First-principles data

Within transition-state theory on r2SCAN+rVV10 (no better than guessing on published processes), the initial uptake of tris(acetylacetonato)ruthenium with no inhibitor on bare Ru(0001) versus amorphous HfO2 with 6.7 OH per nm² (precursor at 10 Pa) (remark: this method missed its lab check on sticking probabilities; first steps on ideal surfaces, not a film's selectivity; one patch of a glass that a learned potential made; this approach missed its lab check on selectivity; uptake on Ru(0001) may be too high) is found to have a decadic logarithm of the uptake rate ratio r(Ru(0001))/r(HfO2) at 250 °C of 6.6 and a decadic logarithm of the uptake rate ratio r(Ru(0001))/r(HfO2) at 350 °C of 6.8.